Computed values

Formula  Symmetry  System  Theory  Result
ZrFe6Ge6  P6/mmm, No. 191  (10-11) surface plane, terminated by 2 Ge, with 3 Fe beneath  r²SCAN  perpendicular relaxation of the outermost germanium atoms away from the slab's central plane 0.00 Å
ThCr2B6  Immm, No. 71  (1 2 1) surface plane, terminated by 2 B, with CrB beneath  r²SCAN  perpendicular relaxation of the outermost boron atoms away from the slab's central plane -0.12 Å
TiPtSi  Pnma, No. 62  (2 1 0) surface plane, Si-terminated, with Ti beneath  r²SCAN  perpendicular relaxation of the outermost silicon atoms away from the slab's central plane 0.02 Å
Ag2NiRhF8  P2/m, No. 10  (0 0 1) surface plane, terminated by a half layer of Ag, with 2 F beneath  r²SCAN  perpendicular relaxation of the outermost silver atoms away from the slab's central plane -0.64 Å
wurtzite-stannite Cu2HgSiS4  -  (0 1 0) surface plane, terminated by 2 S, with 2 Cu beneath  r²SCAN  perpendicular relaxation of the outermost sulfur atoms away from the slab's central plane 0.04 Å
AgRu2(P2O7)2  P-1, No. 2  (0 1 0) surface plane, terminated by a half layer of AgRu, with O beneath  r²SCAN  perpendicular relaxation of the outermost silver atoms away from the slab's central plane -0.05 Å; perpendicular relaxation of the outermost ruthenium atoms away from the slab's central plane -0.91 Å
rock salt CaTe  -  (1 1 0) surface plane, terminated by a half layer of CaTe, with CaTe beneath  r2SCAN+rVV10  perpendicular relaxation of the outermost calcium atoms away from the slab's central plane -0.29 Å; perpendicular relaxation of the outermost tellurium atoms away from the slab's central plane 0.03 Å
U2O2Cl5  Cmmm, No. 65  (1 0 0) surface plane, terminated by 2 Cl, with U2O2Cl beneath  r²SCAN  perpendicular relaxation of the outermost chlorine atoms away from the slab's central plane 0.56 Å
CaMn2P2  I4/mmm, No. 139  (1 0 1) surface plane, P-terminated, with Mn beneath  r²SCAN  perpendicular relaxation of the outermost phosphorus atoms away from the slab's central plane 0.05 Å
SrCaVF6  P-31c, No. 163  (10-10) surface plane, terminated by Ca (out of CaVF2), with 2 F, VF2 (out of CaVF2) and 2 F beneath  r2SCAN+U  perpendicular relaxation of the outermost calcium atoms away from the slab's central plane -0.20 Å
NaMgAs  P4/nmm, No. 129  (1 0 0) surface plane, terminated by a half layer of NaMgAs, with NaMgAs beneath  r²SCAN  perpendicular relaxation of the outermost sodium atoms away from the slab's central plane -0.21 Å; perpendicular relaxation of the outermost magnesium atoms away from the slab's central plane -0.12 Å; perpendicular relaxation of the outermost arsenic atoms away from the slab's central plane -0.11 Å
Ca2ScTaO6  P21/m, No. 11  (1 0 -1) surface plane, CaO2-terminated, with Ca beneath  r²SCAN  perpendicular relaxation of the outermost calcium atoms away from the slab's central plane -0.19 Å; perpendicular relaxation of the outermost oxygen atoms away from the slab's central plane -0.03 Å